Computed values

[DFT-r2SCAN] strontium platinum aluminum silicide (Sr2Pt3Al4Si) in P-4m2: states at the Fermi level per eV per atom of its element (Sr 4d) = 0.50, states at the Fermi level per eV per atom of its element (Pt 5d) = 0.23, states at the Fermi level per eV per atom of its element (Al 3p) = 0.47, states at the Fermi level per eV per atom of its element (Si 3p) = 0.23
[DFT-r2SCAN] cadmium zinc oxide (CdZnO2) in Pna21: elastic constant (C44) = 27.7 GPa, elastic constant (C55) = 25.0 GPa, elastic constant (C66) = 27.5 GPa
[r2SCAN+rVV10] SeS2 in C2: elastic constant (C11) = 15.2 GPa, elastic constant (C12) = 7.6 GPa, elastic constant (C13) = 13.8 GPa, elastic constant (C22) = 16.8 GPa, elastic constant (C23) = 16.6 GPa, elastic constant (C33) = 108 GPa
[r2SCAN+rVV10] Ag2MnGeTe4 in I-42m: mean Bader charge (Ag) = 0.13 e, mean Bader charge (Mn) = 0.96 e, mean Bader charge (Ge) = 0.48 e, mean Bader charge (Te) = -0.42 e